crystal, space group, system, method, remark, result
Zr₂N₂Te, Immm, +3% biaxial strain parallel to (001), SOGGA11, -, photon energy at which the absorption coefficient reaches 10 μm⁻¹ 2.335 eV; R at 589 nm 35.08 %; refractive index at 589 nm 3.869; imaginary refractive index (589 nm) 0.363; refractive index at 193 nm 2.104; imaginary refractive index (193 nm) 1.664
In₃MgCo, Pm3̄m, -, DFT (LDA), -, electronic density of states near the Fermi level (within about 0.2 eV) 0.540 states/eV per atom
SnTaHfTe₆, P3m1, uniaxial strain ∥ [112̄0]: +1%, HSE06+D3(BJ), -, electronic density of states near the Fermi level (within about 0.2 eV) 0.258 states/eV per atom
CSe₂, P3̄m1, -, TPSS, doubtful: it includes the strain energy of another functional's geometry, energy per atom referenced to the Cmce structure 714.0 meV/atom
Fe₂TeS₆, P4₂/mnm, under an applied pressure of 10 GPa, HSEsol, -, total magnetic moment per atom 0.26 μB per atom
Ni5Al6, Immm, +1% biaxial strain in the (001) plane, MVS, -, electronic density of states near the Fermi level (within about 0.4 eV) 0.394 states/eV per atom
TaPt4S7Se3, P3m1, +6.75% shear strain between [1-100] and [0001], DFT (LDA), -, electronic density of states near the Fermi level (within about 0.4 eV) 0.230 states/eV per atom
Nb2PtPd3, Pmm2, -, DFT-HSE06, doubtful: it includes the strain energy of another functional's geometry, formation energy per atom -0.63 eV atom⁻¹